When N on O's site next to interstitial Li in wurtzite ZnO (space group P63mc) (charge +1, spin 1/2, about Cs symmetry, nucleus: Zn with 3 O at 1.97 to 2.00 Å and 1 N at 1.98 Å, 1.98 Å from the atom with the most spin) is calculated with HSE06 hybrid DFT, the quadrupole coupling eQVzz/h of ⁶⁷Zn is 10.4 MHz, the field-gradient asymmetry η is 0.08, the net spin on the atom (in its Voronoi cell) is 0.024 electrons, the net s spin on the atom (in its PAW sphere) is -0.002 electrons, the net p spin on the atom (in its PAW sphere) is 0.004 electrons and the net d spin on the atom (in its PAW sphere) is 0.023 electrons. When a pair made of a lithium-on-zinc substitution and antisite zinc on the gallium sublattice in monoclinic InGaZnO4 (indium gallium zinc oxide) (space group #10) (Ga and Zn ordered in rows, charge -1, spin 1/2, about C1 symmetry, nucleus: Zn with 4 O at 1.97 to 1.99 Å, 1.97 Å from the atom with the most spin) is calculated with HSE06 hybrid DFT, the quadrupole coupling eQVzz/h of ⁶⁷Zn is -4.90 MHz, the field-gradient asymmetry η is 0.55, the net spin on the atom (in its Voronoi cell) is 0.000 electrons, the net s spin on the atom (in its PAW sphere) is -0.005 electrons, the net p spin on the atom (in its PAW sphere) is -0.006 electrons and the net d spin on the atom (in its PAW sphere) is 0.009 electrons. We ran r2SCAN on HSE06 geometries on a pair made of a carbon-on-oxygen substitution and a zinc-on-aluminum substitution in alpha-aluminium oxide (charge -1, spin 1, about C1 symmetry, nucleus: Zn with 4 O at 1.95 to 2.16 Å and 1 C at 2.14 Å, part of the defect, 2.14 Å from the atom with the most spin) and found that its quadrupole coupling eQVzz/h of ⁶⁷Zn is 13.5 MHz and its net spin on the atom (in its Voronoi cell) is 0.091 electrons.